Cadmium replacing tin in cassiterite (tin dioxide) (charge +1, spin 3/2, about C1 symmetry, nucleus: Sn with 6 O at 1.99 to 2.12 Å, 2.12 Å from the atom with the most spin) was studied in DD-PBE0 on HSE06 geometries (remark: the isotropic part lacks core polarization), where its a_iso(¹¹⁹Sn) equals 46.4 MHz and its anisotropic part (A∥ − a)/2 of the ¹¹⁹Sn hyperfine interaction equals 1.52 MHz.